DFT-r2SCAN predicts that an O atom (bonded to 2 Ga and 1 Zn; 3.68 Å from the defect) at an O vacancy holding one H (charge +1; as H on metal; the missing O was bonded to 2 Ga and 1 Zn; nearest metals Ga at 1.8 Å, Zn at 2.0 Å, Ga at 2.5 Å, Zn at 3.1 Å and Ga at 3.3 Å) in a-Ga-Zn-O (cation ratio Ga:Zn = 2:1) (remark: such values missed their lab check; a learned potential made the glass) has a C_Q (e²qQ/h) of ¹⁷O of 5.01 MHz and an asymmetry parameter of the nuclear quadrupole interaction of 0.85.

LAK on r²SCAN geometries predicts that an O atom (bonded to 1 In, 1 Ga and 2 Zn; 2.22 Å from the defect) at interstitial H (charge -1; as H on metal; nearest metals Zn at 1.8 Å, In at 1.8 Å, Ga at 2.3 Å, Zn at 2.6 Å and In at 3.5 Å) in amorphous InGaZnO_x (In/Ga/Zn molar ratio 3/1/2) (remark: such values missed their lab check; a learned potential made the glass; usually not the lowest form at this charge) has a C_Q (e²qQ/h) of ¹⁷O of -2.86 MHz.